compound	symmetry	system	theory	remark	electronic thermal conductivity at 600 K from DMFT [W/(m·K)]
MnNiSi₂ (manganese nickel silicide)	P2₁/m	double counting: fixed, bands: r2scan, kelvin: 600	r2SCAN+DMFT at 600 K with a fixed double counting	with mostly assumed scattering	11.1
MnPt7	Fm-3m	-	r2SCAN+DMFT at 600 K with a fixed double counting	with mostly assumed scattering	99.9